DFT results

harmonic transition-state theory on RPBE//rev-vdW-DF2 gives the reaction Si(CH3)(OC(CF3)(CHC(CF3)(O)))* → hfac* + SiCH3* on Ir(111) (hfac: hexafluoroacetylacetonate) a log10 of the forward rate constant in s⁻¹ (200 °C) of 10.2, a log10 of the forward rate constant in s⁻¹ (300 °C) of 10.8, a log10 of the forward rate constant in s⁻¹ (400 °C) of 11.2 and a log10 of the backward rate constant in s⁻¹ (300 °C, per site at unit coverages) of 10.9. HSE predicts that Li2Ga (space group Cmcm) (r²SCAN geometry, c < a < b setting) has a ballistic conductance per area (across the (001) plane) of 0.555 ×10¹⁵ S/m², a ballistic conductance per area (across the (100) plane) of 0.453 ×10¹⁵ S/m², a ballistic conductance per area (across the (010) plane) of 0.347 ×10¹⁵ S/m², a ballistic conductance per area (across the (110) plane) of 0.446 ×10¹⁵ S/m², a ballistic conductance per area (across the (101) plane) of 0.493 ×10¹⁵ S/m² and a ballistic conductance per area (across the (011) plane) of 0.562 ×10¹⁵ S/m². ωB97M-V//ωB97X-D3(BJ) predicts that the reactant complex of the gas-phase reaction HfCpCl3 + Si(OCH3)(OSiH3)3 → Hf(OSi(OSiH3)3)Cl3 + cyclo[CH(CH3)CHCHCHCH] (singlet; second reactant: a molecular model of a methoxy group; surface modeled: silica) (remark: not checked against measurements) has an enthalpy at 298 K relative to the separated reactants of -75.3 kJ/mol. B2GP-PLYP-D3(BJ)//ωB97X-D3(BJ) gives the gas-phase ion-pair dissociation e⁻ + Al(SiH3)Cl2 → Al(SiH3)Cl⁺ + Cl⁻ + e⁻ (remark: not checked against measurements) a thermochemical threshold energy at 0 K of 8.16 eV. RPBE-D3//r²SCAN+rVV10 gives SiH(NMe2)3 adsorbed on amorphous Si3N4 with 4.3 NH2 and 4.3 NH per nm² (0.86 intact molecules per nm²) (remark: not checked against measurements; one small patch, and a learned potential made the glass; the surface is metastable, as it has a lower form) an adsorption energy (negative if bound) of -0.82 eV. r²SCAN + transition-state theory with r²SCAN vibrations gives Ni on Si's site paired with one Si vacancy in Ni2Si (space group Pnma) (remark: this method missed its lab check on diffusion in compounds; a lower path may exist; uses lower magnetic states in which it wasn't relaxed) a log10 of the defect's own diffusion coefficient in cm²/s at 300 °C (along a) of -21.1. r²SCAN ΔSCF on r²SCAN+rVV10 geometries gives an O atom (in AlClHO; bonded to H and Al, and to Zn of the surface) of the adsorbed product of the step O-AlMeCl* + H2O → O-AlCl(OH)* + CH4 (earlier: AlMe2Cl monomer binds at O-H and loses Me as CH4) on amorphous InGaZnO4 with 6.9 OH per nm² (coverage 0.86 per nm²) (remark: not checked against measurements; one small patch, and a learned potential made the glass; the surface is metastable, as it has a lower form; the product may have lower forms) a core-level O 1s binding-energy shift (relative to O bonded to 2 H in gaseous H2O) of -2.71 eV, an initial-state part of the O 1s shift (relative to O bonded to 2 H in gaseous H2O) of -0.04 eV and a final-state (screening) part of the O 1s shift (relative to O bonded to 2 H in gaseous H2O) of -2.67 eV. r²SCAN gives Cl_O in cubic indium(III) oxide (q = +1) a Bader charge of O (one atom 4.5 Å from the defect's centre) of -1.28 e.